First-principles data

## 4H-silicon carbide, P_Si–C_i complex, 4H polytype, charge 0, spin 1/2, on the hexagonal site of Si, about Cs symmetry, nucleus: C with 4 Si at 1.85 to 1.91 Å, 2.67 Å from the atom with the most spin, mean of 2 alike
r²SCAN on HSE06 geometries results
remark: in a test radical the isotropic part was over 25% off the all-electron value
isotropic ¹³C hyperfine coupling a: 21.7 MHz
axial ¹³C hyperfine coupling b (A∥ = a + 2b): 2.53 MHz

## cubic diamond (carbon), Cu_C, charge -2, spin 1/2, about Cs symmetry, nucleus: C with 4 C at 1.52 to 1.55 Å, 3.88 Å from the atom with the most spin
HSE06 results
isotropic ¹³C hyperfine coupling a: 8.44 MHz
axial ¹³C hyperfine coupling b (A∥ = a + 2b): 0.98 MHz
net spin on the atom (in its Voronoi cell): 0.007 electrons
net s spin on the atom (in its PAW sphere): 0.001 electrons
net p spin on the atom (in its PAW sphere): 0.004 electrons

## β-silicon nitride [P6_3/m], B_Si–C_N complex, charge -1, spin 1/2, on the N site with 3 Si at a mean 1.73 Å, about Cs symmetry, nucleus: C with 1 B at 1.64 Å and 2 Si at 1.82 Å, part of the defect and with the most spin
HSE06 results
isotropic ¹³C hyperfine coupling a: 65.2 MHz
axial ¹³C hyperfine coupling b (A∥ = a + 2b): 66.6 MHz
net spin on the atom (in its Voronoi cell): 0.740 electrons
net s spin on the atom (in its PAW sphere): 0.022 electrons
net p spin on the atom (in its PAW sphere): 0.371 electrons

## monoclinic zirconia [P2_1/c], C_O, charge -1, spin 1/2, on the O site with 4 Zr at a mean 2.21 Å, about C1 symmetry, nucleus: C with 4 Zr at 2.17 to 2.28 Å, part of the defect and with the most spin
HSE06 results
remark: this charge is never the stable one
isotropic ¹³C hyperfine coupling a: 22.3 MHz
axial ¹³C hyperfine coupling b (A∥ = a + 2b): 58.2 MHz
net spin on the atom (in its Voronoi cell): 0.696 electrons
net s spin on the atom (in its PAW sphere): 0.015 electrons
net p spin on the atom (in its PAW sphere): 0.339 electrons